Calculations on ZnMe2 adsorbed on Si0.5Ge0.5(100)-(2×1), with one H on each dimer atom (coverage 0.82 per nm², reacted: split into ZnCH3 (on Ge) and CH3 (on Si), 1 Zn-C bond opened) with ωB97M-V//r2SCAN+rVV10 (remark: not checked against measurements; one random arrangement of the alloy; other products may be lower) yield a reactive adsorption energy from the gas (negative if exothermic) of -0.83 eV.
Calculations on SiMeCl3 adsorbed on bare CoSi2(111), ending in a Si-Co-Si trilayer (coverage 0.91 per nm², reacted: split into SiCH3Cl2 (on Co and Si) and Cl (on Co and Si), 1 Si-Cl bond opened) with rev-vdW-DF2 (remark: not checked against measurements; other products may be lower) yield a reactive adsorption energy from the gas (negative if exothermic) of -1.17 eV.
With rev-vdW-DF2//r2SCAN+rVV10, we obtain for SiMeCl3 adsorbed on bare α-Al2O3(0001) (coverage 0.73 per nm², reacted: split into SiCH3Cl2 (on Al and O) and Cl (on Al), 1 Si-Cl bond opened) (remark: not checked against measurements; other products may be lower) a reactive adsorption energy from the gas (negative if exothermic) of -2.21 eV.
With RPBE-D3//r2SCAN+rVV10, we obtain for the SiH2I2/β-Ga2O3(010) adsorption system, bare surface (coverage 0.73 per nm², reacted: split into SiH2 (on O) and 2 × I (on Ga), 2 I-Si bonds opened) (remark: not checked against measurements; the surface is metastable, as it has a lower form; other products may be lower) a reactive adsorption energy from the gas (negative if exothermic) of -4.32 eV.
With r2SCAN+rVV10, we obtain for GaEt3 adsorbed on bare Mo(110) (coverage 0.89 per nm², reacted: split into GaC4H10 (on Mo) and C2H5 (on Mo), 1 Ga-C bond opened) (remark: this method missed its lab check; other products may be lower) a reactive adsorption energy from the gas (negative if exothermic) of -3.26 eV.
Calculations on acetylacetone (enol) adsorbed on fluorinated bixbyite Y2O3(111), with 3.1 bridging F per nm² (coverage 0.52 per nm², reacted: split into C5H7O2 (on Y) and H (on O), 1 O-H bond opened) with r2SCAN+rVV10 (remark: not checked against measurements; other products may be lower) yield a reactive adsorption energy from the gas (negative if exothermic) of -2.65 eV.
Calculations on H2S adsorbed on bare monoclinic HfO2(001) (coverage 0.95 per nm², reacted: split into SH (on Hf) and H (on O), 1 S-H bond opened) with rev-vdW-DF2//r2SCAN+rVV10 (remark: not checked against measurements; the surface is metastable, as it has a lower form; other products may be lower) yield a reactive adsorption energy from the gas (negative if exothermic) of -2.03 eV.
With ωB97M-V//r2SCAN+rVV10, we obtain for acetic acid adsorbed on Si(100)-(2×1), with one OH and one H on each dimer, and every OH on the same side of the row (coverage 0.85 per nm², reacted: 1 of its O on 1 Si, 1 of its C on 1 Si, inserted into a surface bond, and in the surface 1 Si-Si bond opened) (remark: not checked against measurements; other products may be lower) a reactive adsorption energy from the gas (negative if exothermic) of -1.19 eV.
With r2SCAN+rVV10, we obtain for SF4 adsorbed on the clean NiAl(110) surface (coverage 1.08 per nm², reacted: split into S (on Al and Ni), 2 × F (on Al and Ni) and 2 × F (on Al), 4 S-F bonds opened) (remark: this method missed its lab check; other products may be lower) a reactive adsorption energy from the gas (negative if exothermic) of -9.13 eV.
Calculations on Br2/Ir(111), clean surface (coverage 0.98 per nm², reacted: split into 2 × Br (on Ir), 1 Br-Br bond opened) with rev-vdW-DF2 (remark: the same calculation in r2SCAN+rVV10 missed its lab check) yield a reactive adsorption energy from the gas (negative if exothermic) of -3.47 eV.
With ωB97M-V//r2SCAN+rVV10, we obtain for SiCl4 on fluorinated cubic bixbyite In2O3(111) at 10.1 F nm⁻² (coverage 0.56 per nm², reacted: split into SiFCl2 (with F from the surface, on In and O) and 2 × Cl (on In), 2 Si-Cl bonds opened) (remark: not checked against measurements; one of several forms of this termination; other products may be lower) a reactive adsorption energy from the gas (negative if exothermic) of -2.30 eV.
Calculations on atomic O adsorbed on α-cristobalite SiO2(101) with 4.9 Si-H per nm² (coverage 0.61 per nm², reacted: OH (with H from the surface, on Si)) with RPBE-D3//r2SCAN+rVV10 (remark: not checked against measurements; other products may be lower) yield a reactive adsorption energy from the gas (negative if exothermic) of -6.12 eV.
Calculations on SiH4 adsorbed on bare Pd(111) (coverage 0.95 per nm², reacted: split into SiH (on Pd) and 3 × H (on Pd), 3 Si-H bonds opened) with RPBE (remark: the same calculation in r2SCAN+rVV10 missed its lab check) yield a reactive adsorption energy from the gas (negative if exothermic) of -2.45 eV.
With rev-vdW-DF2//r2SCAN+rVV10, we obtain for the SiH4 + bare rutile SnO2(110) system (coverage 0.78 per nm², reacted: split into SiH3 (on O) and H (on O), 1 Si-H bond opened) (remark: not checked against measurements; electrons probably enter the slab's conduction band, so it's sensitive to the cell and method; depends on the slab's thickness; other products may be lower) a reactive adsorption energy from the gas (negative if exothermic) of -3.31 eV.
Calculations on imidazole adsorbed on W(110), with half a layer of O in threefold hollows (2×1) (coverage 0.88 per nm², reacted: split into C3H3N2 (on W) and H (on W), 1 C-H bond opened) with vdW-DF2 (remark: not checked against measurements; other products may be lower) yield a reactive adsorption energy from the gas (negative if exothermic) of -1.35 eV.
Calculations on SiH2(NHtBu)2 adsorbed on bare anatase TiO2(101) (coverage 0.52 per nm², reacted: its Si on 1 O, rearranged, and in the adsorbate 1 Si-H bond opened and 1 N-H bond formed) with rev-vdW-DF2//r2SCAN+rVV10 (remark: not checked against measurements; electrons probably enter the slab's conduction band, so it's sensitive to the cell and method; other products may be lower) yield a reactive adsorption energy from the gas (negative if exothermic) of -1.84 eV.
With vdW-DF2, we obtain for WCl6 adsorbed on Ru(0001), with a quarter layer of O in hcp hollows (2×2) (coverage 0.99 per nm², reacted: split into WCl4 (on O and Ru) and 2 × Cl (on Ru), 2 W-Cl bonds opened) (remark: not checked against measurements) a reactive adsorption energy from the gas (negative if exothermic) of -3.74 eV.
Calculations on AlMe2Cl adsorbed on fluorinated wurtzite ZnO(10-10), with 11.9 F per nm² (coverage 0.75 per nm², reacted: split into AlC2H6 (on F, O and Zn) and Cl (on Zn), 1 Al-Cl bond opened) with ωB97M-V//r2SCAN+rVV10 (remark: not checked against measurements; counts from the monomer, though the vapour can be largely dimers; the surface is metastable, as it has a lower form; other products may be lower) yield a reactive adsorption energy from the gas (negative if exothermic) of -2.21 eV.
Calculations on SF4 adsorbate on a hydroxylated monoclinic ZrO2(-111) surface with a bridging OH coverage of 4.5 per nm² (coverage 0.75 per nm², reacted: split into SF3 (on O and Zr) and F (on Zr), 1 S-F bond opened) with r2SCAN+rVV10 (remark: not checked against measurements; other products may be lower) yield a reactive adsorption energy from the gas (negative if exothermic) of -1.48 eV.
With rev-vdW-DF2//r2SCAN+rVV10, we obtain for O3 adsorbed on Ge(100)-(2×1), with one OH and one H on each dimer, and every OH on the same side of the row (coverage 0.78 per nm², reacted: split into O (on Ge) and O2 (on Ge), 1 O-O bond opened) (remark: not checked against measurements; other products may be lower) a reactive adsorption energy from the gas (negative if exothermic) of -5.23 eV.
Calculations on HBr on AlN(0001) where each top Al atom carries either NH2 (three in four) or NH3 (one in four) (coverage 1.00 per nm², reacted: split into Br (unbound) and H (on N), 1 Br-H bond opened) with RPBE-D3//r2SCAN+rVV10 (remark: not checked against measurements; the slab has an unscreened polarization field; other products may be lower) yield a reactive adsorption energy from the gas (negative if exothermic) of -1.30 eV.
With vdW-DF2, we obtain for HCl adsorbed on bare Pt(111) (coverage 0.94 per nm², reacted: split into Cl (on Pt) and H (on Pt), 1 Cl-H bond opened) (remark: the same calculation in r2SCAN+rVV10 missed its lab check; other products may be lower) a reactive adsorption energy from the gas (negative if exothermic) of -0.74 eV.
Calculations on a substrate-free MoS2 monolayer with sulfur vacancies on 1/16 of its top-face S sites and adsorbed XeF2 (coverage 0.72 per nm², reacted: split into Xe (unbound), F (on S) and F (on Mo), 2 Xe-F bonds opened) with rev-vdW-DF2//r2SCAN+rVV10 (remark: not checked against measurements; other products may be lower) yield a reactive adsorption energy from the gas (negative if exothermic) of -3.25 eV.
Calculations on butanal adsorbed on β-Si3N4(0001) with 6.0 NH2 and 6.0 NH per nm² (coverage 0.67 per nm², reacted: C4H10NO (with NH2 from the surface, on Si)) with r2SCAN+rVV10 (remark: not checked against measurements; other products may be lower) yield a reactive adsorption energy from the gas (negative if exothermic) of -1.12 eV.